## rock-salt LuN(001) slab, 9.5 Å slab
SevenNet-l3i5 (machine-learned potential) results
specific surface energy: 1.12 J/m²

## MnP-type NiSi(010) slab in No. 62, 8.5 Å slab
PBE results
average distance from each atom to its closest neighbor: 2.268 Å
slab thickness between the outermost nuclei: 6.647 Å
minimum interatomic distance: 2.249 Å